First-principles data

[r2SCAN+rVV10 and r2SCAN] Cu2SiTe3 [Cc, monoclinic] (remark: signs depend on the cell's orientation): piezoelectric stress coefficient (e31) = -0.04 C/m², piezoelectric stress coefficient (e32) = -0.06 C/m², piezoelectric stress coefficient (e33) = 0.24 C/m², piezoelectric stress coefficient (e35) = -0.01 C/m²
[r2SCAN] niobium dioxyfluoride (NbO2F) [Ima2, orthorhombic] (remark: without LO-TO splitting): highest zone-center phonon frequency = 1003 cm⁻¹
[r2SCAN] Ru2ZrGe [Fm-3m]: mean phonon frequency = 183 cm-1, Debye temperature of the mean phonon frequency = 351 K, widest phonon gap = 0 cm-1, zero point energy = 34.1 meV/atom, isochoric specific heat at 298 K = 0.255 J/(g K)
[r2SCAN] PPt5Zn [P4/mmm, tetragonal]: plasma energy (a) = 4.3 eV, plasma energy (c) = 4.5 eV
[r2SCAN + SOC] AgSe4Sn2Y [P2/m, monoclinic] (remark: The undoped crystal's own electrons and holes change the coefficient by 10 μV/K or more up to 10¹⁸ per cm³ at 600 K and up to 10¹⁹ at 900 K, and the second set's often at heavier doping and lower temperature too. Those values hang on the gap, and on giving electrons and holes the same relaxation time. r2SCAN usually makes a gap too narrow. HSE06 gives these bands a gap of 0.90 eV): undoped Seebeck coefficient (third, 600 K) = 506 μV/K, undoped Seebeck coefficient (third, 900 K) = 379 μV/K
[r2SCAN] thorium nitride chloride (ThNCl) [P4/nmm, tetragonal], T = 300 K: median speed (heat carriers along the worst direction) = 1.6 km/s, median lifetime (heat carriers along the worst direction) = 18 ps
[r2SCAN] PdPt2Sc [P4/mmm, tetragonal]: resistivity rise at 300 K = 0.35 % per K, resistivity at 77 K = 2.9 μΩ cm, resistivity of 8nm wire along best of three axes at 300 K = 24 μΩ cm, current weighted mean free path at 300 K = 9.1 nm, Drude lifetime at 300 K = 13 fs, electronic thermal conductivity by Wiedemann Franz at 300 K = 45 W/(m K)
[r2SCAN + SOC] bismuth indate (BiInO3) [Pna2_1, orthorhombic], CB electrons: Seebeck coefficient at 900 K (doping 1e+18 per cm³) = -783 μV/K, Seebeck coefficient at 900 K (doping 1e+19 per cm³) = -585 μV/K, Seebeck coefficient at 900 K (doping 1e+20 per cm³) = -386 μV/K, Seebeck coefficient at 900 K (doping 1e+21 per cm³) = -190 μV/K
[r2SCAN] BiCsO2 [C2/c, monoclinic]: rms displacement at 298 K (Cs, a) = 0.153 Å, rms displacement at 298 K (Cs, b) = 0.182 Å, rms displacement at 298 K (Cs, c) = 0.144 Å, rms displacement at 298 K (Bi, a) = 0.131 Å, rms displacement at 298 K (Bi, b) = 0.172 Å, rms displacement at 298 K (Bi, c) = 0.105 Å
[r2SCAN] Ge2HfO6 [C2/c, monoclinic]: electronic permittivity = 3.19, ionic permittivity = 4.97, refractive index = 1.79, birefringence = 0.051, reflectance below the gap = 0.080, electronic polarisability = 12.7 Å³ per formula unit
[r2SCAN] BaAs2O6 [C2/c], at 300 K: median speed (heat carriers along the worst direction) = 1.5 km/s, median lifetime (heat carriers along the worst direction) = 11 ps
[r2SCAN] O11Te4Y2 [C2/c, monoclinic]: rms displacement at 298 K (O, a) = 0.093 Å, rms displacement at 298 K (O, b) = 0.098 Å, rms displacement at 298 K (O, c) = 0.105 Å